[transition-state theory on HSE06-D3(BJ)//r2SCAN+rVV10] AlN(0001), with NH2 on three in four of the top Al atoms and NH3 on the rest, reaction N-H* + HfI4 → N-HfI3* + HI, 1.00 nm² cell, gas at 10 Pa (remark: r2SCAN+rVV10 missed its lab check on sticking probabilities; the adsorbed by-product has given its proton to another atom; the polar slab has an unscreened field): log10 of the site-normalised net rate (s⁻¹) at 150 °C, parallel reactions not considered = 4.0, log10 of the site-normalised net rate (s⁻¹) at 250 °C, parallel reactions not considered = 3.9, log10 of the site-normalised net rate (s⁻¹) at 350 °C, parallel reactions not considered = 3.9, log10 of the site-normalised net rate (s⁻¹) at 450 °C, parallel reactions not considered = 3.9
[transition-state theory on rev-vdW-DF2//r2SCAN+rVV10] bare Ru(0001) surface, reaction [C5H14NSi]* + HfI4 → I* + [C5H14NSi]HfI3* at a full inhibitor layer of (dimethylamino)trimethylsilane (bound by SiMe3(NMe2) → SiC5H14N* + ½ H2; 1.9 per nm²), surface cell area 1.57 nm², p = 10 Pa (remark: not checked against measurements; an unconfirmed saddle; the product can fall back, so it assumes a further step that takes 1 s; with estimated vibrations): log10 of the site-normalised net rate (s⁻¹) at 150 °C, parallel reactions not considered = -7.4, log10 of the site-normalised net rate (s⁻¹) at 250 °C, parallel reactions not considered = -8.7, log10 of the site-normalised net rate (s⁻¹) at 350 °C, parallel reactions not considered = -9.6